First-principles data

According to unimolecular rate theory on r²SCAN-D4//PBE0-D3(BJ), gaseous Al(CH3)Br2 (N2 bath gas at 100 Pa, reactant at 10 Pa) (remark: the same calculation in ωB97M-V missed its lab check on main-group rates) has a log k upper limit (base 10, k in s⁻¹) for total one-step unimolecular decomposition at 100 °C of -26.1, a log k upper limit (base 10, k in s⁻¹) for total one-step unimolecular decomposition at 200 °C of -17.1, a log k upper limit (base 10, k in s⁻¹) for total one-step unimolecular decomposition at 300 °C of -11.4, a log k upper limit (base 10, k in s⁻¹) for total one-step unimolecular decomposition at 400 °C of -7.5 and a lower-limit temperature for total one-step unimolecular decomposition at 0.01 s⁻¹ of 640 °C.
At the HSE06 level, w-AlN:(Ti,C) with Ti substituting 4.17% of cations and C substituting 4.17% of anions (zero stress, one Al46Ti2C2N46 special quasirandom structure (SQS), single-domain) (remark: the same calculation in r2SCAN+rVV10 missed its lab check) shows a piezoelectric coefficient d33 of 5.8 pm/V, a piezoelectric coefficient d31 of -2.3 pm/V, a piezoelectric coefficient d15 of -2.3 pm/V and a d33,f (clamped film, along c) of 4.38 pm/V.
At the r²SCAN+rVV10 level, single-atom Li on a free-standing graphene monolayer with a C divacancy (remark: this method missed its lab check) shows an E_sheet + E_free atom − E_sheet+atom at the most stable site of 2.43 eV, an energy of the transition state for crossing the sheet, with the free atom as zero of -1.05 eV, an energy relative to bulk Li at its deepest site of -0.81 eV, a saddle-point energy for Li permeation through the sheet, relative to bulk Li of 0.57 eV, a ΔE at the most stable site, relative to an adatom on the defect-free sheet of -1.05 eV and a transition-state energy for passing through the sheet, relative to an adatom on the pristine sheet of 0.33 eV.
At the CCSD(T)//ωB97X-D3(BJ) level, the gas-phase ion-pair formation e⁻ + InMePh → InPh⁺ + CH3⁻ + e⁻ (remark: not checked against measurements) shows a thermodynamic threshold (T = 0 K) of 8.36 eV.
At the HSE06 level, a N–Ga defect pair (N(Si)–Ga(Si)) in diamond cubic elemental silicon in Fd-3m, #227 (ground-state configuration in each charge state) shows a hydrostatic strain-induced shift in formation energy for charge state q = 0 at ΔV/V = -1.5% of -195 meV, a hydrostatic strain-induced shift in formation energy for charge state q = 0 at ΔV/V = +1.5% of 154 meV, a formation energy shift for q = 0 under +2% in-plane biaxial strain on (001), energetically preferred orientation of 232 meV, a formation energy at -1% strain under [110] uniaxial stress relative to the unstrained crystal, charge state 0, energetically most favourable orientation of -92 meV and a formation energy at +1% strain under [110] uniaxial stress relative to the unstrained crystal, charge state 0, energetically most favourable orientation of 29 meV.
According to r²SCAN+rVV10, GeH4 on Ru(0001) with one hcp-hollow O per four surface Ru atoms in a (2×2) arrangement (coverage 0.99 per nm², reacted: split into GeH3 (on Ru) and H (on Ru), 1 Ge-H bond opened) has an E_ads,nl (nonlocal dispersion part of the adsorption energy) of -0.37 eV.
At the r²SCAN level, a freestanding (110) thin film (t = 0.2 nm) of nickel monoaluminide in Pm-3m, #221 (1-atom-thick layer) (remark: this method missed its lab check on elements' work functions) shows a Φ of 4.82 eV.
At the scalar-relativistic ωB97M-V level, an isolated neutral Mo–La atom pair (lowest electronic state found, relative to the separated-atom limit) (remark: not checked against measurements) shows a pair potential V(r) at r = 0.35 Å of 8844.1 eV, a pair potential V(r) at r = 0.4 Å of 6091.5 eV, a pair potential V(r) at r = 0.45 Å of 4383.6 eV, a pair potential V(r) at r = 0.5 Å of 3243.0 eV, a pair potential V(r) at r = 0.6 Å of 1838.5 eV and a pair potential V(r) at r = 0.7 Å of 1060.2 eV.
According to optB88-vdW//rev-vdW-DF2, the CH2NC* → CH2* + CN* reaction on nickel-terminated δ-Ni2Si(100) (axes b < a < c) (remark: not checked against measurements) has a reaction energy with each species adsorbed separately of -0.30 eV.
According to rev-vdW-DF2//r²SCAN+rVV10, tricarbonyl(trimethylenemethane)ruthenium adsorbed on dried amorphous SiO2, with strained, exposed Si and 1.4 free OH per nm² (1.45 nm² cell) (remark: not checked against measurements; one patch of a glass that a learned potential made; the slab has a lower form) has an adsorption energy for molecular (undissociated) adsorption, negative if favourable of -0.55 eV.
According to r²SCAN, an O atom (neighbours In at 2.05 Å (which has 4 O), In at 2.11 Å (6 O), In at 2.13 Å (4 O); 2.97 Å from the defect) at an O vacancy holding one H (charge -1; as H on metal; the missing O was bonded to 2 In and 1 Ga; nearest metals In at 2.0 Å, In at 2.0 Å, In at 3.4 Å, In at 3.4 Å and In at 3.5 Å) in amorphous indium gallium oxide with an atomic In:Ga ratio of 3:1 (remark: such values missed their lab check; a learned potential made the glass; metals trap two of the electrons, and in HSE06 such forms are almost never as stable as charge +1) has a ¹⁷O quadrupolar coupling constant C_Q of 5.28 MHz and a η (EFG) of 0.34.
At the r²SCAN level, an In atom (neighbours O at 2.13, 2.14, 2.17, 2.19, 2.29 and 2.37 Å; nearest metal In at 3.32 Å; 3.05 Å from the defect) at interstitial H (charge +1; as a hydroxyl; nearest metals Zn at 2.5 Å, In at 2.7 Å, Zn at 2.7 Å, In at 2.8 Å and Zn at 2.8 Å) in a-In–Ga–Zn–O with cation ratio In:Ga:Zn = 3:1:1 (remark: not checked against measurements; a learned potential made the glass; without the cell's charged background, about 0.2 eV higher per unit of positive charge; with the core hole its sign may differ) shows an initial-state In 1s core-level binding energy shift relative to the In average in the defect-free film of 0.07 eV and an initial-state chemical shift of the In 1s XPS binding energy from the same atom's defect-free value of 0.51 eV.